formula; space group; case; theory; result
ordered Cd0.5Hg0.5Te; P4/mmm; 3:3 superlattice; r2SCAN; density of states within about 0.4 eV of the Fermi energy 0.471 states/eV per atom
Ag5Sn; Cmmm; -; LAK; density of states within about 0.4 eV of the Fermi energy 0.310 states/eV per atom
Au2Cu4Pd; P-4m2; -; rSCAN; density of states within about 0.4 eV of the Fermi energy 0.284 states/eV per atom
AlB2-type calcium disilicide; -; -; HSE06; density of states within about 0.4 eV of the Fermi energy 0.395 states/eV per atom
NbZrBa2O6; P4/mmm; 1:1 superlattice; PBEsol; density of states within about 0.4 eV of the Fermi energy 0.235 states/eV per atom
Pt2Pd2V; P4/m; 1:1 superlattice; MS2; density of states within about 0.4 eV of the Fermi energy 1.079 states/eV per atom
Sc3TiPt2; P4/mmm; -; WC; density of states within about 0.4 eV of the Fermi energy 0.964 states/eV per atom
AlNiCoTa; F-43m; 1:1 superlattice; HSE06; "density of states within about 0.4 eV of the Fermi energy 0.643 states/eV per atom; max. Γ phonon freq. (computed cell) 310.2 cm^-1"
Rh2Ca2SiGeN2; P4mm; 1:1 superlattice; TPSS; density of states within about 0.4 eV of the Fermi energy 0.207 states/eV per atom
TaNbRu2Co2Al2; P-4m2; 1 + 1 superlattice; SOGGA; "density of states within about 0.4 eV of the Fermi energy 0.610 states/eV per atom; spin polarization around the Fermi energy 41.33 %; maximum local spin moment 0.807 Bohr magnetons"
Cu2Al3; P-3m1; -; r2SCAN; density of states within about 0.4 eV of the Fermi energy 0.225 states/eV per atom
Bi2InAuCuAg; Pm; 2:2 superlattice; PBEsol; density of states within about 0.4 eV of the Fermi energy 0.377 states/eV per atom
In2CaSr2Sb4; C2/m; -; r2SCAN; density of states within about 0.4 eV of the Fermi energy 0.158 states/eV per atom
Ru3AsP; P3m1; 1 + 1 superlattice; MS-PBEl; density of states within about 0.4 eV of the Fermi energy 0.616 states/eV per atom
Cd2Au2ScY; P4mm; 4:4 superlattice; r2SCAN; density of states within about 0.4 eV of the Fermi energy 0.474 states/eV per atom
Sc2AsBi; R-3m; -; r2SCAN; density of states within about 0.4 eV of the Fermi energy 0.218 states/eV per atom
Pt2Al; I4/mmm; -; r2SCAN+SOC; density of states within about 0.4 eV of the Fermi energy 0.339 states/eV per atom
Cu3Li; I4/mmm; -; PBEsol; density of states within about 0.4 eV of the Fermi energy 0.287 states/eV per atom
VTiB2; C2/m; 2:2 superlattice; PBEsol; density of states within about 0.4 eV of the Fermi energy 0.467 states/eV per atom
MoNbAs2; C2; 3:3 superlattice; r2SCAN; "density of states within about 0.4 eV of the Fermi energy 0.494 states/eV per atom; G_H 102.3 GPa; Hill Young's modulus E_H 258.7 GPa; Hill-averaged Poisson ratio 0.264; v_L (polycrystal) 6.186 km/s; polycrystalline shear wave velocity 3.501 km/s"
AuSc2Hf; P4/mmm; -; r2SCAN; density of states within about 0.4 eV of the Fermi energy 1.045 states/eV per atom
RhCo4; I4/m; -; PBEsol; "density of states within about 0.4 eV of the Fermi energy 1.333 states/eV per atom; spin polarization around the Fermi energy -37.31 %; maximum local spin moment 1.706 Bohr magnetons"
NbMo5; C2/m; -; r2SCAN+SOC; density of states within about 0.4 eV of the Fermi energy 0.514 states/eV per atom
AgCuNb10; Cmmm; 2:2 superlattice; PBEsol; density of states within about 0.4 eV of the Fermi energy 0.974 states/eV per atom
Ni5CuSb2; R-3m; -; r2SCAN+rVV10; density of states within about 0.4 eV of the Fermi energy 0.563 states/eV per atom
CdSSe2; C2/m; -; v2-sregTM; density of states within about 0.4 eV of the Fermi energy 0.100 states/eV per atom
PtAuIn3; P2/m; 1 + 1 superlattice; LDA (VWN); density of states within about 0.4 eV of the Fermi energy 0.328 states/eV per atom
FeMoV3Ti3; R-3; 2:2 superlattice; r2SCAN; density of states within about 0.4 eV of the Fermi energy 1.132 states/eV per atom
AlWNbTa; P4mm; 1:1 superlattice; LDA; density of states within about 0.4 eV of the Fermi energy 0.668 states/eV per atom
GdNiGe; P63/mmc; -; SCAN+rVV10; "density of states within about 0.4 eV of the Fermi energy 0.724 states/eV per atom; spin polarization around the Fermi energy -4.99 %; maximum local spin moment 6.921 Bohr magnetons"
NbTaSe2S2; Cm; 1:1 superlattice; optB88-vdW; density of states within about 0.4 eV of the Fermi energy 0.516 states/eV per atom
δ′-niobium nitride; P63/mmc; -; r2SCAN-L; density of states within about 0.4 eV of the Fermi energy 0.206 states/eV per atom